Within r2SCAN ΔSCF on r2SCAN+rVV10 geometries, a C atom (bonded to 2 H, C and S) of intact adsorbed HexSH on amorphous Al$_2$O$_3$ with a surface OH density of 7.2 nm⁻² (coverage 0.45 per nm²) (remark: its lab check passed, but had no case like this; one small patch, and a learned potential made the glass; the surface is metastable, as it has a lower form) is found to have an E$_B$(C 1s) (adsorbate-free surface E$_{vac}$ = 0, calibrated to one experimental line) of 290.98 eV. Within r2SCAN ΔSCF on r2SCAN+rVV10 geometries, a C atom (in C4H10GaO3; bonded to 2 H, C and Ga) of the adsorbed product of the step O-GaEt2* + O3 → O-GaEt(OOOEt)* (earlier: GaEt3 binds at O-H and loses Et as C2H6) on silanol-terminated SiO$_2$ (α-cristobalite, (101) face) with 4.9 single ≡Si–OH sites per nm² (coverage 0.61 per nm²) (remark: its lab check passed, but had no case like this; the product may have lower forms) is found to have an E$_B$(C 1s) (adsorbate-free surface E$_{vac}$ = 0, calibrated to one experimental line) of 289.83 eV. A C atom (bonded to H and 2 C; one of 3 alike) of intact adsorbed MgCp2 on F-terminated m-HfO$_2$($\bar{1}$11) (18.3 F nm⁻²) (coverage 0.76 per nm²) was studied in r2SCAN ΔSCF on r2SCAN+rVV10 geometries (remark: its lab check passed, but had no case like this; the surface is metastable, as it has a lower form; partly dissociated, with a bond stretched by over 18%; a bond of the surface opens; less sure, as electrons probably drifted into a level that the hole pulls down), where its E$_B$(C 1s) (adsorbate-free surface E$_{vac}$ = 0, calibrated to one experimental line) equals 291.03 eV.